Computed values

compound	symmetry	method	result
Fe3Pt	Pmmm, orthorhombic	r²SCAN	interband ε2 at 0.5 eV 54; interband ε2 at 0.75 eV 38; interband ε2 at 1 eV 27; interband ε2 at 1.25 eV 25; interband ε2 at 1.5 eV 24; interband ε2 at 2 eV 22
InMoO4	P-3m1, trigonal	r2SCAN+U	distance to the convex hull 157 meV per atom; mass density 4.20 g/cm³